Computed values

We ran HISS on a (001) slab of barium copper silicide (BaCuSi) (space group P213) (slab thickness = 9.8 Å) and found that its calculated band gap is 0.0 eV.